Simulation summary

At the B3LYP-D4/C-PCM level, the first transition state in the aqueous cleavage of the Si-Si bond of SiH-Si at a corner of a ten-atom cage cut from silicon and capped with H, as on a (111) face (a cluster model of silicon) by OH⁻ with N(CH3)4⁺ (3 further explicit waters, etchant at 1 mol/L, its parts already together, associative path; at this point: Si-O forms) shows a distance between the central Si and the leaving Si of 2.404 angstrom, an absolute value of the imaginary frequency of 108 cm^-1, a Si-O distance (forming bond) of 2.519 angstrom and an attack angle relative to the bond to the leaving group of 175 °.
At the B3LYP-D4/C-PCM level, the fourth transition state in the aqueous cleavage of the Si-Si bond of SiH3-SiH3 (a cluster model of silicon) by F⁻ (6 further explicit waters, etchant at 1 mol/L, associative path; at this point: H transfer) shows a distance between the central Si and the leaving Si of 4.345 angstrom and an absolute value of the imaginary frequency of 932 cm^-1.
According to B3LYP-D4/C-PCM, the first transition state in the aqueous cleavage of the Si-Si bond of SiF-Si across the dimer of a nine-atom cage cut from Si(100) and capped with H (a cluster model of silicon) by water (3 further explicit waters, in pure water, associative path; at this point: Si-O forms and H transfer) has a distance between the central Si and the leaving Si of 2.507 angstrom, an absolute value of the imaginary frequency of 47 cm^-1, a Si-O distance (forming bond) of 1.828 angstrom and an attack angle relative to the bond to the leaving group of 161 °.
According to B3LYP-D4/C-PCM, the first intermediate (INT1) of the OH⁻-induced Si-Si bond cleavage in Si(SiH3)(OH)2-SiH3 (silicon cluster model) in water (1 further explicit water, etchant at 1 mol/L, associative path; at this point: adduct) has a distance between the central Si and the leaving Si of 2.382 angstrom.
At the ωB97X-D3(BJ) level, the gas-phase oxidative addition Rh(hfac)(CO)2 + Si2H6 -> Rh(SiH3)2(hfac)(CO)2 (hfac = hexafluoroacetylacetonate) (hfac: hexafluoroacetylacetonate) shows a Si–Si distance of the broken bond in the product of 3.12 angstrom, a Mayer index of the scissile Si–Si bond after cleavage, in the product of 0.07, a length of the new rhodium–silicon bond in the reaction product of 2.34 angstrom, a MBO(Rh–Si) for the new bond in the product of 0.91 and a Hirshfeld charge at the Rh center of the product of 0.25 e.
According to B3LYP-D4/C-PCM, the intermediate in the aqueous oxidation of the Si-Si bond of SiH(OH)-Si on an edge of a ten-atom cage cut from silicon and capped with H, as on a (100) face (a cluster model of silicon) by H2SO5 (3 further explicit waters, etchant at 1 mol/L, its parts already together, multistep oxidation; at this point: adduct) has a distance between the central Si and the leaving Si of 2.385 angstrom.
At the B3LYP-D4/C-PCM level, the second intermediate on the aqueous OH⁻ pathway for breaking the Si-Si bond of the SiH2(SiH3)-SiH3 silicon cluster (6 further explicit waters, etchant at 1 mol/L, associative path; at this point: with the bond broken and a new group on the center) shows a distance between the central Si and the leaving Si of 4.194 angstrom, a new Si–O bond length of 1.664 angstrom and a new bond–leaving group bond angle of 43 °.
At the B3LYP-D4/C-PCM level, the second transition state in the aqueous oxidation of the Si-Si bond of Si(SiH3)2F-SiH3 (a cluster model of silicon) by peracetic acid with HF (3 further explicit waters, etchant at 1 mol/L, its parts already together, multistep oxidation; at this point: Si-O forms, Si-Si breaks, O-O breaks and 3 H transfers) shows a distance between the central Si and the leaving Si of 2.443 angstrom and an absolute value of the imaginary frequency of 497 cm^-1.
According to B3LYP-D4/C-PCM, the first intermediate in the aqueous cleavage of the Si-Si bond of Si(OH)2-Si on an edge of a ten-atom cage cut from silicon and capped with H, as on a (100) face (a cluster model of silicon) by water (helped by NH3) (3 further explicit waters, etchant at 1 mol/L, associative path; at this point: adduct) has a distance between the central Si and the leaving Si of 2.381 angstrom.
According to B3LYP-D4/C-PCM, the third transition state in the aqueous oxidation of the Si-Si bond of SiF3-SiF3 (a cluster model of silicon) by peracetic acid (3 further explicit waters, etchant at 1 mol/L, multistep oxidation; at this point: H transfer) has a distance between the central Si and the leaving Si of 2.352 angstrom and an absolute value of the imaginary frequency of 123 cm^-1.
At the B3LYP-D4/C-PCM level, the second transition state in the aqueous cleavage of the Si-Si bond of Si(OH)3-SiH2BH3⁻ (a cluster model of boron-doped silicon) by water (3 further explicit waters, in pure water, associative path; at this point: Si-Si breaks and H transfer) shows a distance between the central Si and the leaving Si of 3.179 angstrom and an absolute value of the imaginary frequency of 178 cm^-1.
According to ωB97X-D3(BJ), gas-phase Si2H6 activation by Cu(acac) leading to the oxidative addition product Cu(SiH3)2(acac) (acac: acetylacetonate) (remark: the bond is only partly broken in the product) has a Si–Si distance of the broken bond in the product of 2.61 angstrom, a Mayer index of the scissile Si–Si bond after cleavage, in the product of 0.47, a length of the new copper–silicon bond in the reaction product of 2.28 angstrom and a Hirshfeld charge at the Cu center of the product of 0.40 e.
According to B3LYP-D4/C-PCM, the second intermediate in the aqueous cleavage of the Si-Si bond of SiH(OSiH3)(SiH3)-SiH3 (a cluster model of silicon's native oxide) by water (helped by H3PO4) (3 further explicit waters, etchant at 1 mol/L, associative path; at this point: with the bond broken and a new group on the center) has a distance between the central Si and the leaving Si of 3.962 angstrom.